Calculated properties

crystal; space group; system; functional; remark; result
Y2TaNbO8; P2, no. 3; -; SevenNet-0+D3(BJ) (machine-learned potential); -; "Hill-averaged shear modulus GH 63.21 GPa; Young's modulus (Voigt–Reuss–Hill average) 165.3 GPa; ω_max(Γ) of the simulation cell 782.3 1/cm; ΔH_mix relative to YTaO4 (P2/c) and YNbO4 (P2/c) 0.740 meV/atom; Poisson's ratio (Voigt–Reuss–Hill average) 0.307; longitudinal sound velocity vl (polycrystalline) 5.929 km s⁻¹"
KRbAsOF5; Imm2, no. 44; -; DFT-PBEsol; -; "Hill-averaged shear modulus GH 8.13 GPa; Young's modulus (Voigt–Reuss–Hill average) 21.23 GPa; ω_max(Γ) of the simulation cell 845.2 1/cm; ΔH_mix relative to Rb2AsOF5 (I4mm) and K2AsOF5 (I4mm) 2.951 meV/atom; Poisson's ratio (Voigt–Reuss–Hill average) 0.306; longitudinal sound velocity vl (polycrystalline) 2.913 km s⁻¹"
Nb4InC2Se; P-6m2; -; SevenNet-l3i5 (machine-learned potential); -; "Hill-averaged shear modulus GH 57.81 GPa; Young's modulus (Voigt–Reuss–Hill average) 152.7 GPa; elastic constant C11 214.7 GPa; elastic constant C12 92.60 GPa; elastic constant C13 103.7 GPa; elastic constant C33 252.3 GPa"
Fr2Li3I2Br3; C2/m, no. 12; -; PET-MAD-S 1.6+D3(BJ) (machine-learned potential); -; "Hill-averaged shear modulus GH 8.27 GPa; Young's modulus (Voigt–Reuss–Hill average) 21.04 GPa; ω_max(Γ) of the simulation cell 336.1 1/cm; Poisson's ratio (Voigt–Reuss–Hill average) 0.273; longitudinal sound velocity vl (polycrystalline) 2.385 km s⁻¹; polycrystalline shear wave velocity 1.333 km s⁻¹"
NbTaW2Mo4; P4/mmm, no. 123; -; PET-MAD-S 1.6 (machine-learned potential); -; "Hill-averaged shear modulus GH 96.93 GPa; Young's modulus (Voigt–Reuss–Hill average) 248.1 GPa; elastic constant C11 313.9 GPa; elastic constant C12 128.2 GPa; elastic constant C13 120.8 GPa; elastic constant C33 323.8 GPa"
Li2Sr2PAs; P-6m2, no. 187; -; PET-OMat-S (machine-learned potential); -; "Hill-averaged shear modulus GH 33.77 GPa; Young's modulus (Voigt–Reuss–Hill average) 79.54 GPa; elastic constant C11 94.57 GPa; elastic constant C12 18.57 GPa; elastic constant C13 21.46 GPa; elastic constant C33 63.36 GPa"
BaScSe2; R-3m, no. 166; -; PET-OMat-S (machine-learned potential); -; "Hill-averaged shear modulus GH 28.94 GPa; Young's modulus (Voigt–Reuss–Hill average) 73.55 GPa; elastic constant C11 84.33 GPa; elastic constant C12 27.43 GPa; elastic constant C13 43.65 GPa; elastic constant C33 86.23 GPa"
YLuH4; P4/nmm, no. 129; 2 + 2 superlattice; MACE-MPA-0 (machine-learned potential); -; "Hill-averaged shear modulus GH 62.77 GPa; Young's modulus (Voigt–Reuss–Hill average) 154.6 GPa; Poisson's ratio (Voigt–Reuss–Hill average) 0.231; longitudinal sound velocity vl (polycrystalline) 5.198 km s⁻¹; polycrystalline shear wave velocity 3.073 km s⁻¹; Debye temperature from elastic constants 453.6 K"
K2NaLiSSe; Pmm2, no. 25; -; PET-MAD-S 1.6+D3(BJ) (machine-learned potential); -; "Hill-averaged shear modulus GH 14.82 GPa; Young's modulus (Voigt–Reuss–Hill average) 37.72 GPa; Poisson's ratio (Voigt–Reuss–Hill average) 0.272; longitudinal sound velocity vl (polycrystalline) 4.375 km s⁻¹; polycrystalline shear wave velocity 2.447 km s⁻¹; Debye temperature from elastic constants 279.2 K"
cubic nickel diphosphide; Pa-3, no. 205; -; DFT-PBEsol; -; "Hill-averaged shear modulus GH 104.8 GPa; Young's modulus (Voigt–Reuss–Hill average) 259.6 GPa; elastic constant C11 379.9 GPa; elastic constant C12 58.06 GPa; elastic constant C44 78.15 GPa; Poisson's ratio (Voigt–Reuss–Hill average) 0.238"
CsAuS; Cmcm, no. 63; -; DFT-r2SCAN; -; "Hill-averaged shear modulus GH 6.74 GPa; Young's modulus (Voigt–Reuss–Hill average) 17.69 GPa; Poisson's ratio (Voigt–Reuss–Hill average) 0.311; longitudinal sound velocity vl (polycrystalline) 2.045 km s⁻¹; polycrystalline shear wave velocity 1.070 km s⁻¹"
AlScGe2O7; C2, no. 5; -; DFT-PBEsol; -; "Hill-averaged shear modulus GH 38.70 GPa; Young's modulus (Voigt–Reuss–Hill average) 107.1 GPa; Poisson's ratio (Voigt–Reuss–Hill average) 0.383; longitudinal sound velocity vl (polycrystalline) 6.828 km s⁻¹; polycrystalline shear wave velocity 2.970 km s⁻¹"
Ca4IrRh3Ag2; Cm, no. 8; -; MACE-MPA-0 (machine-learned potential); -; "Hill-averaged shear modulus GH 23.68 GPa; Young's modulus (Voigt–Reuss–Hill average) 63.52 GPa; ω_max(Γ) of the simulation cell 207.3 1/cm; ΔH_mix relative to Ca2Rh2Ag (Immm) and Ca2Ir2Ag (Immm) 3.834 meV/atom; Poisson's ratio (Voigt–Reuss–Hill average) 0.341; longitudinal sound velocity vl (polycrystalline) 3.846 km s⁻¹"
SrPtP2; P2/m, no. 10; -; PET-OMAD-S (machine-learned potential); -; "Hill-averaged shear modulus GH 35.56 GPa; Young's modulus (Voigt–Reuss–Hill average) 92.31 GPa; Poisson's ratio (Voigt–Reuss–Hill average) 0.298; longitudinal sound velocity vl (polycrystalline) 4.299 km s⁻¹; polycrystalline shear wave velocity 2.306 km s⁻¹; Debye temperature from elastic constants 276.2 K"
W3NbC4; Amm2, no. 38; -; PET-MAD-S 1.6 (machine-learned potential); -; "Hill-averaged shear modulus GH 209.7 GPa; Young's modulus (Voigt–Reuss–Hill average) 510.3 GPa; Poisson's ratio (Voigt–Reuss–Hill average) 0.217; longitudinal sound velocity vl (polycrystalline) 6.595 km s⁻¹; polycrystalline shear wave velocity 3.966 km s⁻¹; Debye temperature from elastic constants 591.2 K"
PtNi2Si4; R-3m, no. 166; -; GFN1-xTB (tight binding); -; "Hill-averaged shear modulus GH 27.73 GPa; Young's modulus (Voigt–Reuss–Hill average) 75.03 GPa; elastic constant C11 144.2 GPa; elastic constant C12 94.35 GPa; elastic constant C13 48.98 GPa; elastic constant C33 114.3 GPa"
ScPd2Zn2; P-3m1; -; PET-OMAD-S (machine-learned potential); doubtful: the cell is unstable against strain in DFT; "Hill-averaged shear modulus GH 15.17 GPa; Young's modulus (Voigt–Reuss–Hill average) 43.47 GPa; elastic constant C11 156.6 GPa; elastic constant C12 84.35 GPa; elastic constant C13 69.24 GPa; elastic constant C33 217.1 GPa"
Ta2CuPdAl2; C2/m; -; SevenNet-0 (machine-learned potential); -; "Hill-averaged shear modulus GH 55.65 GPa; Young's modulus (Voigt–Reuss–Hill average) 149.7 GPa; Poisson's ratio (Voigt–Reuss–Hill average) 0.345; longitudinal sound velocity vl (polycrystalline) 4.717 km s⁻¹; polycrystalline shear wave velocity 2.296 km s⁻¹; Debye temperature from elastic constants 309.0 K"
BaAg2HfS4; I222; -; PET-OMat-S+D3(BJ) (machine-learned potential); -; "Hill-averaged shear modulus GH 11.15 GPa; Young's modulus (Voigt–Reuss–Hill average) 30.68 GPa; ω_max(Γ) of the simulation cell 362.3 1/cm; Poisson's ratio (Voigt–Reuss–Hill average) 0.376; longitudinal sound velocity vl (polycrystalline) 3.159 km s⁻¹; polycrystalline shear wave velocity 1.410 km s⁻¹"
Fr2CsH3; I4/mmm, no. 139; -; PET-MAD-S 1.6 (machine-learned potential); -; "Hill-averaged shear modulus GH 7.28 GPa; Young's modulus (Voigt–Reuss–Hill average) 18.27 GPa; elastic constant C11 20.21 GPa; elastic constant C12 9.40 GPa; elastic constant C13 6.68 GPa; elastic constant C33 25.50 GPa"
In2Ga3Sb5; R3m; -; PET-OMAD-S (machine-learned potential); -; "Hill-averaged shear modulus GH 22.53 GPa; Young's modulus (Voigt–Reuss–Hill average) 57.86 GPa; elastic constant C11 77.83 GPa; elastic constant C12 28.45 GPa; elastic constant C13 25.37 GPa; elastic constant C33 88.05 GPa"
Rb2In2PbSn; P4mm, no. 99; -; MACE-MPA-0 (machine-learned potential); -; "Hill-averaged shear modulus GH 7.14 GPa; Young's modulus (Voigt–Reuss–Hill average) 18.15 GPa; elastic constant C11 22.38 GPa; elastic constant C12 10.36 GPa; elastic constant C13 8.20 GPa; elastic constant C33 21.03 GPa"
AgAuS; P21/m, no. 11; -; SevenNet-l3i5+D3(BJ) (machine-learned potential); -; "Hill-averaged shear modulus GH 12.31 GPa; Young's modulus (Voigt–Reuss–Hill average) 33.39 GPa; Poisson's ratio (Voigt–Reuss–Hill average) 0.356; longitudinal sound velocity vl (polycrystalline) 2.558 km s⁻¹; polycrystalline shear wave velocity 1.210 km s⁻¹; Debye temperature from elastic constants 144.3 K"
MgCdVO4; Cm, no. 8; -; DFT-PBEsol; -; "Hill-averaged shear modulus GH 41.32 GPa; Young's modulus (Voigt–Reuss–Hill average) 111.8 GPa; ω_max(Γ) of the simulation cell 717.3 1/cm; maximum atom-resolved spin moment 0.809 Bohr magnetons; Poisson's ratio (Voigt–Reuss–Hill average) 0.352; longitudinal sound velocity vl (polycrystalline) 6.074 km s⁻¹"